r2SCAN+rVV10 predicts that Bi4GeS7 (010) (Cm) (Bi4GeS7 termination above Bi4GeS7) has an average surface stress (fxx + fyy)/2 (positive in tension) of 0.0 N/m.
r2SCAN predicts that KNaPrNbO5 (101) (P4/nmm) (Na termination above 2 O) has a surface energy per unit area of 0.66 J m⁻².
r2SCAN+rVV10 with HSE06 band edges predicts that C_P in Sr2ZnSbP (P21/m) has a ZPL energy for electron capture by the 0 charge state of 0.61 eV, a relaxation energy E_rel (electron capture, initial charge 0) of 0.32 eV, an avg. phonon energy (e⁻ capture at q = 0) of 21 meV, a HR factor S, lower limit (e⁻ capture, charge state 0) of 15.2 and a classical barrier height Eb for radiationless electron capture at defect charge 0 of 0.06 eV.
HSE06 gives an Al_Zn-Sn_Zn pair in zinc(II) oxide a metastable E(+3/+2) - E_VBM of 2.10 eV, a metastable E_CBM - E(+3/+2) of 0.43 eV, a metastable E(+2/+1) - E_VBM of 1.92 eV and a metastable E_CBM - E(+2/+1) of 0.61 eV.
HSE06 predicts that a S_O-O_i pair in β-gallium(III) oxide (C2/m) (remark: shallow levels aren't counted) has a lowest stable charge state of -2 e.
r2SCAN with HSE06 band edges gives Li on Ca's site in BaCa(CO3)2 (P21/m) (in the growth that favours it most) (remark: further charges may be stable) a formation energy at the VBM for charge state 0 of 1.09 eV and a formation energy at the VBM for charge state -1 of 2.72 eV.
r2SCAN+rVV10 gives a random alloy of CdS0.625Te0.375 (P63mc) a heat of formation of -0.66 eV atom⁻¹.
r2SCAN with HSE06 band edges gives Br_Se in Ba2B4Se13 (P21/c) (at (0.46, 0.23, 0.94) on a 4e lattice site) a N_unpaired (q = +1) of 0.00, a N_unpaired (q = 0) of 1 and a N_unpaired (q = -1) of 0.00.
r2SCAN with HSE06 band edges predicts that Eu_Sr in Sr2Sc2(B2O5)(BO3)2 (P-1) has a N_unpaired (q = +1) of 6 and a N_unpaired (q = 0) of 7.
r2SCAN gives orthorhombic distrontium silicide (001) (Sr termination above Si) a surface energy per unit area of 0.58 J m⁻².
r2SCAN with HSE06 band edges gives V_H in KH3Se2O8 (P21/c) (at (0.23, 0.57, 0.5) on a 4e lattice site) a ZPL energy for electron capture by the 0 charge state of 4.19 eV, a relaxation energy E_rel (electron capture, initial charge 0) of 2.13 eV, an avg. phonon energy (e⁻ capture at q = 0) of 83 meV, a classical barrier height Eb for radiationless electron capture at defect charge 0 of 0.50 eV, an emission peak energy for radiative electron capture in charge state 0 of 2.06 eV and a full width at half maximum of the emission band at 300 K for electron capture at charge 0 of 1.03 eV.
RPA+ on r2SCAN's orbitals predicts that La_i migration in zircon-type hafnium orthosilicate (3+ charge state) (remark: this method missed its lab check) has a migration energy along the [0 0 1] direction of 2.06 eV.
DD-RSH-CAM gives V_O in Tl2Pb(SeO4)2 (R-3m) (remark: further charges may be stable; The perfect crystal gains by a distortion that a defect or a carrier set off in another calculation, so it is probably unstable at 0 K, and these numbers are for the undistorted form) an E(+2/0) - E_VBM of 1.54 eV and an E_CBM - E(+2/0) of 4.49 eV.
r2SCAN predicts that V_Ba× in Ba3Sr4O7 (Immm) (4i site at (0, 0, 0.15), Ba-rich conditions) has an energy of formation of 6.98 eV.
HSE06 predicts that the (0001) surface of In6TeO12 (R-3) (ending in 3 O over 3 O and 3 In, from the bulk band edges) has an IP of 8.09 eV.
r2SCAN predicts that TiSnO4 (100) (Cmmm) (O termination above TiSnO2) has a surface energy per unit area of 1.21 J m⁻².